First-principles data

According to r²SCAN, LiSr2Ni16 [R3m] has an E_f of 0.01 eV per atom.
At the r2SCAN+rVV10 level, a PtCoO₂(011̄2) [R3̄m]/Cu₃TaTe₄(100) [P4̄3m] stack, fit 2 shows a minimum distance across the interface d_min of 2.54 Å and an interface dipole potential of 0.417 eV.
According to r²SCAN, MgGaAlTe₄ [I4̄, no. 82] has an elastic shear modulus of 17 GPa and a Young's modulus E of 43 GPa.
At the r2SCAN+rVV10 level, Sb(0001)/scheelite-structured LiYF₄(112) (remark: this method failed a lab check: a work of adhesion's change between two substrates) shows a work of interfacial separation per unit area of 0.220 J/m2, a W_adh (upper limit 2 × metal surface energy) of 0.221 J/m2 and a contact angle of 105 degrees.